{"compound": "Sn2Co2Ca", "space_group": "No. 139", "system": "(100) slab, 6.3 Å film", "method": "vdW-DF-cx+SOC", "magnetization M [μ_B/atom]": 0.36}
{"compound": "B5N3P2", "space_group": "No. 160", "system": "neutral point defect V_N (site 3 of 3), 40-atom cell, from the pure elements", "method": "LDA", "remark": "doubtful: it includes the strain energy of another functional's geometry", "formation enthalpy [eV]": 3.96}
{"compound": "In2CuPd8", "space_group": "No. 12", "method": "PBEsol", "average volume per atom [Å³ per atom]": 15.2}
{"compound": "YTe2", "space_group": "No. 129", "system": "(100) slab, 19.7 Å film", "method": "HSE12s", "remark": "doubtful", "average DOS within approximately ±0.2 eV of the Fermi level [states/eV per atom]": 0.207}
{"compound": "HfTiSi", "space_group": "P31m", "system": "neutral Hf vacancy, 27-atom cell", "method": "SCAN+rVV10", "average DOS within approximately ±0.4 eV of the Fermi level [states/eV per atom]": 0.734}
{"compound": "orthorhombic thallium(I) bromide", "system": "freestanding sheet, 4 layers", "method": "HSE06", "valence band maximum below the vacuum level [eV]": 5.53}
{"compound": "Cu3AsSe4", "space_group": "No. 121", "method": "HSE06", "remark": "doubtful: the average over energy may be far from the value at the Fermi level itself, and can even change the other way", "average DOS within approximately ±0.4 eV of the Fermi level [states/eV per atom]": 0.044}
{"compound": "Co9AgCu2", "space_group": "C2/m", "system": "Au substituting for Cu, 1 in 8", "method": "PBEsol", "average DOS within approximately ±0.4 eV of the Fermi level [states/eV per atom]": 1.187, "electron spin polarization in an energy window around E_F [%]": -74.21, "net magnetic moment of the simulation cell (spin only) [μB]": 60.83, "maximum spin magnetic moment on a single atom [μB]": 1.774}
{"compound": "corundum-type Ti2O3", "space_group": "R-3c", "system": "Sb substituting for Ti, 1 in 16", "method": "PBEsol", "average DOS within approximately ±0.4 eV of the Fermi level [states/eV per atom]": 0.553}
{"compound": "Pb4Se3Te", "space_group": "I4/mmm", "system": "neutral H interstitial, 40-atom cell, from the pure elements", "method": "HSE06", "remark": "doubtful: it includes the strain energy of another functional's geometry", "formation enthalpy [eV]": 1.06}
{"compound": "Ge5Si", "space_group": "No. 5", "method": "HSE06", "calculated widest gap in the density of states around E_F [eV]": 1.130, "calculated occupied-unoccupied gap [eV]": 1.130}
{"compound": "Rb2InBiI6", "space_group": "Fm-3m", "method": "mBJ", "reciprocal of the direction-averaged inverse hole effective mass [m0]": 0.061}
{"compound": "AgAuPd2Sc4", "space_group": "No. 166", "system": "neutral point defect V_Pd, 32-atom cell, from the pure elements", "method": "r2SCAN", "formation enthalpy [eV]": 2.31}
{"compound": "CaCuSb", "space_group": "P63/mmc", "system": "(11-20) surface, 4.4 Å film", "method": "r²SCAN+SOC", "calculated E_gap [eV]": 1.30}
{"compound": "YScTi2V2Ir4", "space_group": "C222", "method": "MACE-MPA-0 (machine-learned potential)", "remark": "doubtful: it relaxed to a cell whose proportions differ from the given one's by over 8%", "compression modulus [GPa]": 141}
{"compound": "SnZr2", "space_group": "No. 194", "system": "point defect Hf_Zr (11-fold site), 1 in 24", "method": "SevenNet-l3i5 (machine-learned potential)", "substitution energy E_sub [eV]": 0.23}
{"compound": "NiCu6Zn", "space_group": "P4/mmm", "method": "HSE06", "average DOS within approximately ±0.4 eV of the Fermi level [states/eV per atom]": 0.254}
{"compound": "CsNbP2O8", "space_group": "C2/m", "system": "F substituting for O (site 1 of 3), 1 in 24", "method": "PBEsol", "calculated widest gap in the density of states around E_F [eV]": 2.809, "calculated occupied-unoccupied gap [eV]": 0.000}
{"compound": "manganese disilicide", "system": "film with its surfaces parallel to the (001) planes, about 15 Å thick, with Au for the outermost Si", "method": "PBEsol", "magnetization M [μ_B/atom]": 0.38}
{"compound": "InGa2AlP4", "space_group": "Pmm2", "system": "Cd substituting for In, 1 in 4", "method": "r2SCAN", "unit cell dimension a [Å]": 3.928, "lattice constant b [Å]": 3.899, "length of lattice vector c [Å]": 11.26, "mean dopant-site bond length (CN = 4) [Å]": 2.533, "atomic volume change ΔΩ/Ω_0 [%]": -0.227}
{"compound": "GaCo2Fe", "space_group": "No. 225", "method": "optPBE-vdW", "average DOS within approximately ±0.4 eV of the Fermi level [states/eV per atom]": 0.501, "electron spin polarization in an energy window around E_F [%]": -13.52, "maximum spin magnetic moment on a single atom [μB]": 2.728}
{"compound": "GaZn3Y4", "space_group": "No. 166", "method": "r2SCAN", "average DOS within approximately ±0.4 eV of the Fermi level [states/eV per atom]": 0.704}
{"compound": "Al7Cu2Y2Ca", "space_group": "No. 12", "method": "HSE06", "average DOS within approximately ±0.4 eV of the Fermi level [states/eV per atom]": 0.322}
{"compound": "TiZrBa2O6", "space_group": "No. 225", "system": "point defect Sb_Ti, 1 in 4", "method": "PBEsol", "remark": "doubtful", "net magnetic moment of the simulation cell (spin only) [μB]": 0.330, "maximum spin magnetic moment on a single atom [μB]": 0.063}
{"compound": "Cs2NbSeCl5", "space_group": "I4mm", "method": "HSE06", "CBM effective mass [m0]": 2.41}
{"compound": "Y3Fe2Ge7", "space_group": "P2/m", "system": "neutral Fe interstitial, 24-atom cell, from the pure elements", "method": "r2SCAN", "formation enthalpy [eV]": 1.81}
{"compound": "Sr2Bi2O5", "space_group": "P21/m", "system": "Ge substituting for Bi (site 2 of 2), 1 in 8", "method": "r2SCAN", "substitution energy E_sub [eV]": -0.51}
{"compound": "Ag2CdI4", "space_group": "I-42m", "method": "PET-OMat-S (machine-learned potential)", "average volume per atom [Å³ per atom]": 40.5}
{"compound": "PbSn5SiO8", "space_group": "No. 1", "system": "close pair", "method": "HSE06", "calculated widest gap in the density of states around E_F [eV]": 2.586, "calculated occupied-unoccupied gap [eV]": 2.586}
{"compound": "α-sodium aluminum fluoride", "system": "point defect Pb_Al, 1 in 4", "method": "BEEF-vdW", "calculated widest gap in the density of states around E_F [eV]": 4.150, "calculated occupied-unoccupied gap [eV]": 0.319}
{"compound": "Cd4MgSeTe4", "space_group": "No. 8", "system": "(010) slab, 6.8 Å film", "method": "LDA", "EA [eV]": 4.07}
{"compound": "CuIr2Sr2Si3", "space_group": "No. 38", "system": "(010) slab, 6.3 Å film", "method": "HSE06", "electron work function [eV]": 3.70}